[PET-OMat-S (machine-learned potential)] Hf2IrPdSi2 [Pmc21]: energy relative to the P21/c order = 8.318 meV/atom
[optPBE-vdW] WAlO4 [Pmmm] (remark: doubtful: it includes the strain energy of another functional's geometry): energy relative to the P21/c order = 96.51 meV/atom
[DFT-PBEsol] TiTaO4 [No. 30] (remark: doubtful): energy relative to the P21/c order = 5.412 meV/atom